| formula | space group | functional | remark | bulk modulus B [GPa] |
|---|---|---|---|---|
| Ni3CuAl4 | Pmmm | PET-OMat-S (machine-learned potential) | - | 147 |
| trigonal MgInCoCl6 | No. 149 | MACE-MPA-0 (machine-learned potential) | - | 18 |
| orthorhombic Mn2Fe4CoNi5 | No. 25 | PET-OMat-S (machine-learned potential) | - | 127 |
| monoclinic Zn2Ga2N2SO | No. 6 | PBEsol | - | 133 |
| tetragonal ZrPd2Co | No. 123 | MACE-MPA-0 (machine-learned potential) | - | 177 |
| monoclinic Al5N3As2 | No. 5 | PBEsol | - | 129 |
| cubic TiZrAl4 | No. 216 | PET-OMAD-S (machine-learned potential) | - | 106 |
| Fe2NiSn3 | Cmmm | PBEsol | - | 128 |
| trigonal NaAlTe2 | No. 164 | SevenNet-0+D3(BJ) (machine-learned potential) | - | 47 |
| FeRu5Si4 | P4/mmm | PBEsol | not the ground state | 267 |
| monoclinic La8Sb2Te4SeS | No. 12 | PET-OMat-S (machine-learned potential) | - | 56 |
| rhombohedral Zn2In3AlO8 | No. 166 | SevenNet-l3i5+D3(BJ) (machine-learned potential) | - | 157 |